Simulation summary

A surface N atom (bonded to 2 H and 2 Si; donating 2 H bonds to O; 1.3 Å below the adsorbate-free surface's top heavy atom) beside intact adsorbed WF6 on β-Si3N4(0001) surface with 6.0 OH and 6.0 NH groups per nm² (adsorbate coverage of 0.67 per nm²) was studied in r2SCAN ΔSCF on r2SCAN+rVV10 geometries (remark: its lab check passed, but had no case like this; the surface is metastable, as it has a lower form; a bond of the surface opens), where its N 1s core ionization energy (relative to the vacuum level of the surface with no adsorbate, calibrated using one experimental peak) equals 405.68 eV, its N 1s CLS relative to the substrate component equals 2.85 eV, its N 1s BE shift from the substrate line (initial-state part only) equals 2.17 eV and its core-hole screening contribution to the N 1s BE shift relative to the substrate signal equals 0.68 eV.